{"formula": "isolated neutral P–Pb diatomic system", "case": "lowest-energy state found, with respect to the isolated atoms", "xc": "scalar-relativistic CCSD(T)", "remark": "not checked against measurements", "interaction energy (0.5 Å apart) [eV]": 1796.5, "interaction energy (0.6 Å apart) [eV]": 1021.7, "interaction energy (0.7 Å apart) [eV]": 617.0, "interaction energy (0.8 Å apart) [eV]": 376.5, "interaction energy (0.9 Å apart) [eV]": 232.8}
{"formula": "amorphous indium gallium zinc oxide with an atomic ratio of In:Ga:Zn = 4:2:3", "case": "O atom (bonded to 1 In and 2 Zn; 3.48 Å from the defect) at an O vacancy (charge 0; the missing O was bonded to 3 In; nearest metals In at 1.6 Å, In at 2.0 Å, In at 2.2 Å, Ga at 3.0 Å and Zn at 3.2 Å)", "xc": "DFT-r2SCAN", "remark": "not checked against measurements; a learned potential made the glass; with the core hole its sign may differ", "initial-state O 1s binding-energy shift (relative to its element's mean in the defect-free film) [eV]": -0.39, "initial-state O 1s binding-energy shift (relative to the same atom without the defect) [eV]": -0.20}
{"formula": "hexagonal GaN", "case": "oxygen dopant on a nitrogen site, under the most favourable growth conditions for the dopant, Δμ_O = -3.37 eV and Δμ_N = -1.13 eV relative to the elemental phases", "xc": "r2SCAN with HSE06 band edges", "remark": "not checked against measurements", "formation energy with Fermi level at valence band top (charge +1) [eV]": -1.86, "formation energy with Fermi level in mid gap [eV]": -0.25}
{"formula": "gaseous WCl(NH2)", "case": "name: amidochlorotungsten", "xc": "ωB97M-V//ωB97X-D3(BJ)", "remark": "not checked against measurements; a ground state's spin is unsure", "vertical ionization energy [eV]": 7.85, "adiabatic ionization energy [eV]": 7.28, "vertical electron affinity [eV]": 1.20, "adiabatic electron affinity [eV]": 1.38}
{"formula": "clean (001) surface of germanium with 2×1 periodicity", "case": "reaction AsH3(g) → AsH2* + H* (dissociative adsorption; AsH2 goes to the Ga atom and H to the Ge atom) at the two atoms of one dimer (bare Ge and bare Ga), in-plane supercell area 2.56 nm²", "xc": "transition-state theory on RPBE//r2SCAN+rVV10", "remark": "r2SCAN+rVV10 missed its lab check on barriers; a higher saddle may lie on the way", "log10 of the rate of crossing the barrier in s⁻¹ (from the gas at 1 Torr, per free site, 300 °C)": -0.6, "log10 of the rate of crossing the barrier in s⁻¹ (from the gas at 1 Torr, per free site, 400 °C)": -0.1, "log10 of the rate of crossing the barrier in s⁻¹ (from the gas at 1 Torr, per free site, 500 °C)": 0.4}
{"formula": "(Zn, Nb)-codoped w-GaN with Zn on 33.3% and Nb on 16.7% of cation sites", "case": "no applied stress, one SQS realization with cell contents Ga24Zn16Nb8N48", "xc": "DFT-PBEsol", "remark": "not checked against measurements", "electromechanical coupling kt² [%]": 5.8}
{"formula": "amorphous indium gallium zinc oxide with an atomic ratio of In:Ga:Zn = 2:2:1", "case": "O atom (bonded to 3 In and 1 Ga at 1.92 to 2.37 Å), defect-free quenched configuration #4", "xc": "DFT-r2SCAN", "remark": "such values missed their lab check; a learned potential made the glass", "quadrupole coupling C_Q of ¹⁷O [MHz]": 2.74, "field-gradient asymmetry η": 0.82}
{"formula": "gas-phase reaction AlH2Cl → AlH + HCl", "xc": "r2SCAN+rVV10//PBE0-D3(BJ)", "remark": "the same calculation in ωB97M-V missed its lab check", "reaction enthalpy at 298 K [kJ/mol]": 298.8}
{"formula": "otherwise chlorine-covered, 2×1-reconstructed (001) surface of silicon", "case": "reaction H2O(g) → OH* + H* (dissociative adsorption) at the two atoms of one dimer (bare Si and bare Si), A_cell = 2.36 nm²", "xc": "transition-state theory on HSE06-D3(BJ)//r2SCAN+rVV10", "remark": "r2SCAN+rVV10 missed its lab check on barriers", "log10 of the rate constant of crossing the barrier in s⁻¹ (from the adsorbed state, 400 °C)": 10.2, "log10 of the rate constant of crossing the barrier in s⁻¹ (from the adsorbed state, 600 °C)": 10.8, "log10 of the rate constant of crossing the barrier in s⁻¹ (from the adsorbed state, 800 °C)": 11.2, "log10 of the rate constant of crossing the barrier in s⁻¹ (from the adsorbed state, 1000 °C)": 11.5}
{"formula": "monoclinic (P21/c) HfO2 with Ca on 3.12% of the cation sites and compensating vacancies on 1.56% of the O sites", "case": "clamped to the polar phase's (001) plane at -3% biaxial strain, in its own lowest orientation, one quasi-random Hf31CaO63 cell", "xc": "DFT-PBEsol", "remark": "not checked against measurements", "mean static permittivity (at fixed strain)": 17.0, "static permittivity normal to the film (at fixed strain, with its long axis along the film's normal and its twofold axis in the film's plane)": 14.9, "mean optical permittivity": 4.95, "lowest principal static permittivity (at fixed strain)": 14.5, "middle principal static permittivity (at fixed strain)": 17.8, "highest principal static permittivity (at fixed strain)": 18.7}
{"formula": "HF adsorbed on Mo(321) precovered with 7.2 F per nm²", "case": "1.11 nm² cell", "xc": "optB88-vdW//rev-vdW-DF2", "remark": "the same calculation in rev-vdW-DF2 missed its lab check on clean surfaces; an adsorbed state may be short-lived", "adsorption energy (negative if bound) [eV]": -0.44, "change in adsorption energy from the clean surface (positive if weaker) [eV]": 0.11}
{"formula": "one Ir adatom on free-standing monolayer 1H-MoS2 with one Mo replaced by Re", "xc": "RPBE on r2SCAN+rVV10 geometries", "remark": "the same calculation in r2SCAN+rVV10 missed its lab check", "binding energy (at its deepest site, against the free atom, positive if bound) [eV]": 3.65, "energy relative to the free atom (at the transition state for passing through) [eV]": 0.05, "energy relative to an adatom on the pristine sheet (at its deepest site) [eV]": -1.20, "energy relative to an adatom on the pristine sheet (at the transition state for passing through) [eV]": 2.49}